DFT results

Task: estimate the DLPNO-CCSD(T)/CBS//B3LYP-D4 plus ωB97M-V/SMD solvation result for Si-H bond oxidation by HO2⁻ in water (Si cluster model Si(SiH3)2F-H) (stepwise oxidative pathway, 1 M etchant, 3 added explicit waters) (remark: this method missed its lab check).
Answer: Gibbs energy barrier at 25 °C (largest rise from the reactants or any minimum reached first) 43.7 kJ/mol and log10 of the Eyring rate per bond in s⁻¹ (25 °C, 1 mol/L of etchant) 5.1

Q: What does PBE0-D3(BJ)/SMD//B3LYP-D4 give for the aqueous hydrolysis of the Si-N bond of Si(NH2)2(OH)-NHSiH3 (Si3N4 cluster model) assisted by F⁻ (3 added explicit waters, c(etchant) = 1 mol/L, along the associative path) (remark: this method missed its lab check; ωB97M-V's Si-N barriers are far below those from measured etch rates)?
A: The Gibbs energy barrier at 25 °C (largest rise from the reactants or any minimum reached first) is 76.3 kJ/mol and the log10 of the Eyring rate per bond in s⁻¹ (25 °C, 1 mol/L of etchant) is -0.6.

Task: estimate the PBE0-D3(BJ)/SMD//B3LYP-D4 result for the aqueous cleavage of the Ge-H bond of GeH(GeH3)2-H (a cluster model of germanium) by OH⁻ (1 further explicit water, etchant at 1 mol/L, direct path with no adduct) (remark: this method missed its lab check; with so few waters the separated reactants lie too high, so the etchant seems too reactive; ωB97M-V's barriers for Ge and SiGe are far above those from measured etch rates).
Answer: Gibbs energy barrier at 25 °C (largest rise from the reactants or any minimum reached first) 101.2 kJ/mol and log10 of the Eyring rate per bond in s⁻¹ (25 °C, 1 mol/L of etchant) -4.9

Task: estimate the PBE0-D3(BJ)/SMD//B3LYP-D4 result for the aqueous cleavage of the Ge-H bond of GeH(GeH3)F-H (a cluster model of germanium) by HF (3 further explicit waters, etchant at 1 mol/L, associative path) (remark: this method missed its lab check; ωB97M-V's barriers for Ge and SiGe are far above those from measured etch rates).
Answer: Gibbs energy barrier at 25 °C (largest rise from the reactants or any minimum reached first) 118.8 kJ/mol and log10 of the Eyring rate per bond in s⁻¹ (25 °C, 1 mol/L of etchant) -8.0

Q: What does r2SCAN-D4/SMD//B3LYP-D4 give for hydrolysis of the B-O bond in B(OH)2-OSi(OH)3 (a borosilicate glass cluster model) by water in aqueous solution (in pure water, 3 extra waters treated explicitly, associative pathway other than the most favorable one found) (remark: this method missed its lab check)?
A: The Gibbs energy barrier at 25 °C (largest rise from the reactants or any minimum reached first) is 48.1 kJ/mol.

Q: What does ωB97M-V/C-PCM//B3LYP-D4 give for the aqueous cleavage of the Si-O bond of SiF3-OSiH3 (a cluster model of SiO2) by H3PO4 (3 further explicit waters, etchant at 1 mol/L, an alternative to the lowest path found, associative path) (remark: this method missed its lab check; rough, as a constrained structure stands in for a saddle)?
A: The Gibbs energy barrier at 25 °C (largest rise from the reactants or any minimum reached first) is 58.3 kJ/mol.

Q: What does PBE0-D3(BJ)/SMD//B3LYP-D4 give for the aqueous cleavage of the Si-O bond of Si(OH)3-OSiF3 (a cluster model of SiO2) by water (helped by H3PO4) (3 further explicit waters, etchant at 1 mol/L, an alternative to the lowest path found, associative path) (remark: this method missed its lab check)?
A: The Gibbs energy barrier at 25 °C (largest rise from the reactants or any minimum reached first) is 77.6 kJ/mol.

Task: estimate the r2SCAN-D4/SMD//B3LYP-D4 result for HF2⁻ attack on GeH(SiH3)F–H (molecular model of SiGe) in water with rupture of the Ge–H bond (explicit solvation by 3 further H2O, 1 mol dm⁻³ etchant, direct mechanism involving no adduct, as an alternative to the lowest route found) (remark: this method missed its lab check; ωB97M-V's barriers for Ge and SiGe are far above those from measured etch rates).
Answer: Gibbs energy barrier at 25 °C (largest rise from the reactants or any minimum reached first) 105.3 kJ/mol

Task: estimate the PBE0-D3(BJ)/SMD//B3LYP-D4 result for the aqueous cleavage of the Si-N bond of Si(OH)2-NH in the ring Si(OH)2NH(SiH2NH)2 (a cluster model of silicon nitride) by HF with H3O⁺ (associative route in 1 M pre-associated etchant with 3 extra explicit solvent waters) (remark: this method missed its lab check; ωB97M-V's Si-N barriers are far below those from measured etch rates).
Answer: Gibbs energy barrier at 25 °C (largest rise from the reactants or any minimum reached first) 25.2 kJ/mol and log10 of the Eyring rate per bond in s⁻¹ (25 °C, 1 mol/L of preassociated etchant) 8.4

Task: estimate the ωB97M-V/C-PCM//B3LYP-D4 result for neutral B–O bond hydrolysis in B(OH)2–OB(OH)2 (B2O3 cluster model) in water (+3 explicit H2O, pure H2O, associative) (remark: this method missed its lab check).
Answer: Gibbs energy barrier at 25 °C (largest rise from the reactants or any minimum reached first) 54.2 kJ/mol and log10 of the Eyring rate per bond in s⁻¹ (25 °C, in pure water) 3.3

Task: estimate the ωB97M-V/SMD//B3LYP-D4 result for the Y–O bond-breaking reaction between HF2⁻ and Y(OH)2(H2O)-OSi(OH)3 (yttrium silicate in the cluster approximation) under aqueous conditions (3 added explicit waters, c(etchant) = 1 mol/L, via initial addition of the new group to the metal) (remark: this method missed its lab check; the metal has fewer neighbors than in many solids, so may react far more easily than its film; the metal may hold too few waters; ωB97M-V's barriers on metals are below measured ones; forms with a further bridge, which can be much lower, were left out).
Answer: Gibbs energy barrier at 25 °C (largest rise from the reactants or any minimum reached first) 47.5 kJ/mol and log10 of the Eyring rate per bond in s⁻¹ (25 °C, 1 mol/L of etchant) 4.5

Task: estimate the LC-ωPBE-D3(BJ)/SMD//B3LYP-D4 result for the combined attack of H3PO4(aq) and H3O⁺(aq) that cleaves the Si–N bond in silicon nitride modeled as the cluster Si(OH)3-NHSiH3 (associative route in 1 M pre-associated etchant with 3 extra explicit solvent waters) (remark: this method missed its lab check; ωB97M-V's Si-N barriers are far below those from measured etch rates).
Answer: Gibbs energy barrier at 25 °C (largest rise from the reactants or any minimum reached first) 31.0 kJ/mol and log10 of the Eyring rate per bond in s⁻¹ (25 °C, 1 mol/L of preassociated etchant) 7.4

Task: estimate the ωB97M-V/SMD//B3LYP-D4 result for Si–C scission (cluster: Si(OSiH3)2(OH)-CH3, model for: low-k OSG, etchant: HF, solvent: water) (3 additional explicit water molecules, 1 M etchant, associative pathway, not the lowest path found) (remark: this method missed its lab check).
Answer: Gibbs energy barrier at 25 °C (largest rise from the reactants or any minimum reached first) 174.1 kJ/mol

Task: estimate the r2SCAN-D4/SMD//B3LYP-D4 result for the aqueous cleavage of the Si-N bond of SiH(NH2)2-NHSiH3 (a cluster model of hydrogen-rich nitride or polysilazane) by F⁻ (3 further explicit waters, etchant at 1 mol/L, associative path) (remark: this method missed its lab check; ωB97M-V's Si-N barriers are far below those from measured etch rates).
Answer: Gibbs energy barrier at 25 °C (largest rise from the reactants or any minimum reached first) 61.3 kJ/mol and log10 of the Eyring rate per bond in s⁻¹ (25 °C, 1 mol/L of etchant) 2.1

Q: What does LC-ωPBE-D3(BJ)/SMD//B3LYP-D4 give for the aqueous cleavage of the Si-O bond of Si(CH3)3-OSi(OH)3 (a cluster model of a silylated oxide or low-k film) by OH⁻ with N(CH3)4⁺ (associative route in 1 M pre-associated etchant with 3 extra explicit solvent waters) (remark: this method missed its lab check)?
A: The Gibbs energy barrier at 25 °C (largest rise from the reactants or any minimum reached first) is 86.7 kJ/mol and the log10 of the Eyring rate per bond in s⁻¹ (25 °C, 1 mol/L of preassociated etchant) is -2.4.

Task: estimate the ωB97M-V/C-PCM//B3LYP-D4 result for the aqueous cleavage of the Si-N bond of Si(NH2)2(OH)-N(SiH3)2 (a cluster model of silicon nitride) by water (3 further explicit waters, in pure water, an alternative to the lowest path found, associative path) (remark: this method missed its lab check; ωB97M-V's Si-N barriers are far below those from measured etch rates).
Answer: Gibbs energy barrier at 25 °C (largest rise from the reactants or any minimum reached first) 65.9 kJ/mol

Q: What does PBE0-D3(BJ)/SMD//B3LYP-D4 give for the aqueous cleavage of the Si-O bond of Si(OH)-O at a corner of the cage Si4O6, whose other corners bear H (a cluster model of SiO2) by acid hydrolysis with H3O⁺ (3 added explicit waters, c(etchant) = 1 mol/L, along the associative path) (remark: this method missed its lab check; probably too high, as the hydronium must stay beside the bond)?
A: The Gibbs energy barrier at 25 °C (largest rise from the reactants or any minimum reached first) is 68.6 kJ/mol and the log10 of the Eyring rate per bond in s⁻¹ (25 °C, 1 mol/L of etchant) is 0.8.

Q: What does ωB97M-V/C-PCM//B3LYP-D4 give for the reaction in water of the HF2⁻ anion with the silicon nitride model compound SiF3-NH2 to break the Si–N bond (3 added explicit waters, c(etchant) = 1 mol/L, along the associative path) (remark: this method missed its lab check; another path, with a much lower barrier, may be taken instead; ωB97M-V's Si-N barriers are far below those from measured etch rates)?
A: The Gibbs energy barrier at 25 °C (largest rise from the reactants or any minimum reached first) is 36.2 kJ/mol and the log10 of the Eyring rate per bond in s⁻¹ (25 °C, 1 mol/L of etchant) is 6.4.

Q: What does LC-ωPBE-D3(BJ)/SMD//B3LYP-D4 give for the aqueous reaction of the F⁻ ion with Si(OH)3-OB(OH)2 (a cluster representing borosilicate glass) that breaks the Si-O bond (3 added explicit waters, c(etchant) = 1 mol/L, along the associative path) (remark: this method missed its lab check)?
A: The Gibbs energy barrier at 25 °C (largest rise from the reactants or any minimum reached first) is 56.5 kJ/mol and the log10 of the Eyring rate per bond in s⁻¹ (25 °C, 1 mol/L of etchant) is 2.9.

Task: estimate the LC-ωPBE-D3(BJ)/SMD//B3LYP-D4 result for Si-N bond breaking by H3PO4(aq) in SiCN modeled as a Si(NH2)3-NHSi(CH3)3 cluster (3 additional explicit water molecules, 1 M etchant, associative pathway, not the lowest path found) (remark: this method missed its lab check; ωB97M-V's Si-N barriers are far below those from measured etch rates).
Answer: Gibbs energy barrier at 25 °C (largest rise from the reactants or any minimum reached first) 58.1 kJ/mol

Task: estimate the PBE0-D3(BJ)/SMD//B3LYP-D4 result for the wet-etch step in which aqueous HF2⁻ breaks the Si-Ge bond of the SiGe cluster model SiH2(OH)-GeH3 (3 added explicit waters, c(etchant) = 1 mol/L, along the associative path) (remark: this method missed its lab check; ωB97M-V's barriers for Ge and SiGe are far above those from measured etch rates).
Answer: Gibbs energy barrier at 25 °C (largest rise from the reactants or any minimum reached first) 51.6 kJ/mol and log10 of the Eyring rate per bond in s⁻¹ (25 °C, 1 mol/L of etchant) 3.8

Task: estimate the LC-ωPBE-D3(BJ)/SMD//B3LYP-D4 result for the aqueous cleavage of the Ge-O bond of GeH(GeH3)2-OH (a cluster model of germanium) by F⁻ (3 additional explicit water molecules, 1 M etchant, associative pathway, not the lowest path found) (remark: this method missed its lab check; rough, as a constrained structure stands in for a saddle).
Answer: Gibbs energy barrier at 25 °C (largest rise from the reactants or any minimum reached first) 91.7 kJ/mol

Task: estimate the PBE0-D3(BJ)/SMD//B3LYP-D4 result for the aqueous cleavage of the Si-Si bond of Si(OH)-Si at a corner of a ten-atom cage cut from silicon and capped with H, as on a (111) face (a cluster model of silicon) by F⁻ (3 added explicit waters, c(etchant) = 1 mol/L, along the associative path) (remark: this method missed its lab check).
Answer: Gibbs energy barrier at 25 °C (largest rise from the reactants or any minimum reached first) 70.0 kJ/mol and log10 of the Eyring rate per bond in s⁻¹ (25 °C, 1 mol/L of etchant) 0.5

Task: estimate the ωB97M-V/SMD//B3LYP-D4 result for F⁻-induced Si–N bond scission in SiF3-NHSiH3 (a cluster representing silicon nitride) in water (3 additional explicit water molecules, 1 M etchant, associative pathway, not the lowest path found) (remark: this method missed its lab check; ωB97M-V's Si-N barriers are far below those from measured etch rates).
Answer: Gibbs energy barrier at 25 °C (largest rise from the reactants or any minimum reached first) 57.1 kJ/mol